First-principles data

## paratellurite (tellurium dioxide), neutral fluorine at an interstitial site, 24-atom cell, Te-rich
PBE results
remark: doubtful: it includes the strain energy of another functional's geometry
E_form: 0.0 eV

## Ta6CN2 (space group P312)
PBEsol results
lattice parameter a: 5.298 Å
c lattice constant: 4.907 Å